{"formula": "8H-ZnS", "sg": "P63mc", "xc": "r²SCAN", "directionally averaged hole effective mass (harmonic mean) [m_e]": 0.439, "experiment": "ZnS (phase not stated): hole mass 0.58 m_e (300 K, zincblende and wurtzite not distinguished)"}
{"formula": "Cs₂NaAuCl₆", "sg": "I4/mmm, No. 139", "case": "(110) in-plane biaxial strain of +1.2%", "xc": "PBE+D3(BJ)", "remark": "doubtful", "directionally averaged hole effective mass (harmonic mean) [m_e]": 2.214}
{"formula": "Ca₄GeN₄", "sg": "P2₁/c, No. 14", "case": "ε_biax = +3% in the (010) plane, all other strains zero", "xc": "r²SCAN+D3(BJ)-ATM", "remark": "doubtful", "directionally averaged hole effective mass (harmonic mean) [m_e]": 1.874}
{"formula": "ordered Hf₀.₅Zr₀.₅O₂", "sg": "P-4m2, No. 115", "case": "[110] axis strained uniaxially by +2%", "xc": "GGA-PBE", "remark": "doubtful", "directionally averaged hole effective mass (harmonic mean) [m_e]": 1.504}
{"formula": "CsAgH₄SO₅", "sg": "Cm, No. 8", "xc": "PBEsol+D3(BJ)", "directionally averaged hole effective mass (harmonic mean) [m_e]": 4.463}
{"formula": "ordered Ge₀.₄Si₀.₆", "sg": "Cm, No. 8", "xc": "GLLB-SC", "directionally averaged hole effective mass (harmonic mean) [m_e]": 0.175}
{"formula": "YInO3", "sg": "R32", "xc": "AM05", "remark": "doubtful", "directionally averaged hole effective mass (harmonic mean) [m_e]": 2.148}
{"formula": "Al3PAs2", "sg": "Imm2", "xc": "GGA-PBE", "directionally averaged hole effective mass (harmonic mean) [m_e]": 0.284}